First-principles data

Formula  Symmetry  System  Theory  Bader charge of Ir (in the lowest state) [e]  Magnetic moment of Ir (in the lowest state) [μB]  Relaxation volume (in the lowest state) [Å³]  Shortest Ir-Si distance (in the lowest state) [Å]  Shortest Ir-W distance (in the lowest state) [Å]
tetragonal tungsten disilicide  I4/mmm  iridium diffusion by exchange with a vacancy, begun from Ir on an Si site and an Si vacancy, lowest pair configuration with Ir relocated to an W site  r²SCAN  -1.80  0  0.6  2.40  2.62